Computed values

When a Si vacancy (charge -1; spin moment 1 μB; 3.4 Å into the Si0.75Ge0.25 from the interface; nearest its centre are Si at 0.3 Å, Si at 2.1 Å and Si at 2.4 Å) in a stack of SiO₂/Si₀.₇₅Ge₀.₂₅(001) strained to Si is calculated with PBEsol on HSE06 geometries (remark: atoms' shifts narrowly missed their lab check; one small model of the interface; the alloy is an ordered stand-in; atoms move off their sites; a bond of the stack has broken; the defect has rebonded away from its first site), the initial-state Si 2p binding-energy shift caused by the defect (one atom 3.7 Å from the defect's centre) is -0.28 eV, the initial-state Ge 2p binding-energy shift caused by the defect (one atom 3.7 Å from the defect's centre) is -0.20 eV, the initial-state Si 2p binding-energy shift caused by the defect (one atom 3.8 Å from the defect's centre, the 3rd highest in value of 3 sorts there) is -0.43 eV, the initial-state Si 2p binding-energy shift caused by the defect (mean over 2 atoms 3.8 Å from the defect's centre, the 2nd highest in value of 3 sorts there) is -0.27 eV, the initial-state Si 2p binding-energy shift caused by the defect (one atom 3.8 Å from the defect's centre, the highest in value of 3 sorts there) is -0.21 eV and the initial-state O 1s binding-energy shift caused by the defect (one atom 3.8 Å from the defect's centre, the lower in value of 2 sorts there) is -0.27 eV.
We ran PBEsol on HSE06 geometries on a Si vacancy with added H (charge 0; spin moment 1 μB; 3.0 Å into the Si from the interface; nearest its centre are H at 0.6 Å, Si at 1.8 Å and Si at 2.1 Å) in a stack of SiO₂-covered Si(001) (model #3) (remark: atoms' shifts narrowly missed their lab check; one small model of the interface; atoms move off their sites) and found that its initial-state Si 2p binding-energy shift caused by the defect (one atom 1.8 Å from the defect's centre) is 0.57 eV, its initial-state Si 2p binding-energy shift caused by the defect (one atom 2.1 Å from the defect's centre) is -0.20 eV, its initial-state Si 2p binding-energy shift caused by the defect (one atom 2.5 Å from the defect's centre) is 0.33 eV, its initial-state Si 2p binding-energy shift caused by the defect (one atom 2.7 Å from the defect's centre) is 0.02 eV, its initial-state Si 2p binding-energy shift caused by the defect (one atom 3.2 Å from the defect's centre) is 0.65 eV and its initial-state O 1s binding-energy shift caused by the defect (one atom 3.4 Å from the defect's centre) is 0.18 eV.
We ran PBEsol on HSE06 geometries on a C dangling bond (backed by three Si, a C adatom over a second-layer C) with N in place of the C (charge -1; spin moment 1 μB; 0.3 Å into the amorphous SiO2 from the interface at the Si face (0001) of 4H-SiC; nearest its centre are N at 0.0 Å, Si at 1.8 Å and Si at 1.8 Å) in a stack of SiO2 on the polar faces of 4H-SiC (remark: atoms' shifts narrowly missed their lab check; one small model of the interface; its carriers may lie in a trap of the stack's own; atoms move off their sites) and found that its initial-state Si 2p binding-energy shift caused by the defect (mean over 2 atoms 1.8 Å from the defect's centre) is -0.54 eV, its initial-state Si 2p binding-energy shift caused by the defect (one atom 2.0 Å from the defect's centre) is -0.53 eV, its initial-state C 1s binding-energy shift caused by the defect (one atom 2.5 Å from the defect's centre) is 0.20 eV, its initial-state C 1s binding-energy shift caused by the defect (mean over 2 atoms 2.6 Å from the defect's centre) is -1.18 eV, its initial-state O 1s binding-energy shift caused by the defect (one atom 2.6 Å from the defect's centre) is -1.00 eV and its initial-state O 1s binding-energy shift caused by the defect (one atom 3.5 Å from the defect's centre, the lower in value of 2 sorts there) is -0.64 eV.